{"formula": "CaPd2Zn2", "sg": "P4/mbm", "case": "In substituting for Pd, 1 in 12", "xc": "r²SCAN+SOC", "remark": "doubtful: it includes the strain energy of another functional's geometry", "energy of substitution [eV]": 1.48}
{"formula": "CrB-type ZrAl", "sg": "Cmcm", "case": "Hf substituting for Zr, 1 in 12", "xc": "HSE06", "energy of substitution [eV]": 0.18}
{"formula": "fluorite-type PtSn2", "sg": "No. 225", "case": "W(Sn), 1 of 16 replaced", "xc": "BEEF-vdW", "remark": "doubtful", "energy of substitution [eV]": 2.33}
{"formula": "Pd5AuCu2", "sg": "I4/mmm", "case": "Pt substituting for Cu, 1 in 8", "xc": "HSE06", "energy of substitution [eV]": 0.22}